Simulation summary

| Crystal | Symmetry | System | Functional | Remark | ΔE_sub [eV] |
|---|---|---|---|---|---|
| Al3GaIn2N6 | No. 156 | Ge(N) defect (site 6 of 6), 1 out of 18 | DFT-PBE | - | 4.42 |
| GaAl5Sb6 | P3m1 | Sn substituting for Al (site 1 of 5), 1 in 15 | DFT-PBEsol | doubtful: it includes the strain energy of another functional's geometry | 0.92 |
| Sr3Ba3P4O16 | No. 12 | F(O) defect (site 1 of 6), 1 out of 16 | DFT-PBE | doubtful: it includes the strain energy of another functional's geometry | 2.24 |
| boron arsenide | - | C(As) defect in a sheet, 1 out of 16 | DFT-PBEsol | - | 0.68 |
| θ-tantalum nitride | No. 187 | Hf(Ta) defect, 1 out of 18 | optB88-vdW | doubtful: it includes the strain energy of another functional's geometry | -0.42 |
| Bi3Sb3Se4Te5 | No. 1 | Cl(Se) defect (site 3 of 4), 1 out of 8 | PBE+D3(BJ) | - | -0.34 |
| KSrVO4 | Pnma | Y substituting for Sr, 1 in 4 | AM05 | doubtful: it includes the strain energy of another functional's geometry | 0.58 |
| NbMoS4 | P-6m2 | Sb substituting for Mo, 1 in 4 | PBE+D3(BJ) | - | 4.55 |
| ordered Ge0.5Si2.5N4 | No. 82 | Ga(Si) defect (site 2 of 2), 1 out of 10 | SevenNet-0 (machine-learned potential) | - | 2.74 |
| AlB2-type niobium diboride | No. 191 | Mo(Nb) defect, 1 out of 8 | r2SCAN+D3(BJ)-ATM | - | 1.43 |
| ordered In0.5Al1.5O3 | No. 146 | Pb(Al) defect (site 3 of 3), 1 out of 12 | LAK | doubtful: it includes the strain energy of another functional's geometry | 8.40 |
| MoGeSi | No. 107 | Mn(Mo) defect, 1 out of 9 | SevenNet-0 (machine-learned potential) | - | 1.12 |
| TiZrHfN3 | No. 5 | O(N) defect (site 2 of 3), 1 out of 15 | SevenNet-l3i5 (machine-learned potential) | - | -1.35 |
| fluorite-type cobalt disilicide | - | Cu(Co) defect, 1 out of 8 | AM05 | - | 1.50 |
| ordered AlP0.25As0.75 | No. 160 | Ga(Al) defect (site 1 of 4), +3% biaxial strain in the (0001) plane (cubic {111}), 1 in 16 substituted | PET-OMat-S (machine-learned potential) | - | 0.39 |
| rhombohedral bismuth ferrite | - | Mn(Fe) defect, 1 out of 6 | DFT-PBE | doubtful | -0.77 |
| RuCo5Al6 | P4/mmm | Ir substituting for Co (site 1 of 3), 1 in 10 | DFT (LDA) | doubtful: it includes the strain energy of another functional's geometry | -0.64 |
| ordered Sn0.125Si0.875 | No. 156 | P(Si) defect (site 1 of 7), 1 out of 28 | DFT-PBEsol | - | 0.13 |
| Sn4PbSeTe4 | No. 42 | Bi(Te) defect (site 2 of 4), 1 out of 12 | r2SCAN+rVV10 | doubtful: it includes the strain energy of another functional's geometry | 1.36 |
| Ga4TeSe2S | P3m1 | Sb substituting for Te, 1 in 4 | PBE+D3(BJ) | - | 1.00 |
| Sn3TiS4Se4 | No. 156 | Sb(Sn) defect (next to 6 Se), 1 out of 9 | PET-OMAD-S+D3(BJ) (machine-learned potential) | - | 0.54 |
| PdPtTe2S2 | No. 6 | Cl(S) defect (next to 2 Pd and 1 Pt), 1 out of 8 | r2SCAN+rVV10 | doubtful: it includes the strain energy of another functional's geometry | -0.21 |
| ordered Mg0.8Zn0.2O | No. 166 | Ag(Mg) defect (site 2 of 2), 1 out of 16 | SevenNet-0 (machine-learned potential) | - | 5.83 |
| Al2InSb3 | No. 1 | Sn(Al) defect (site 2 of 4), 1 out of 8 | DFT-PBE | doubtful | 0.78 |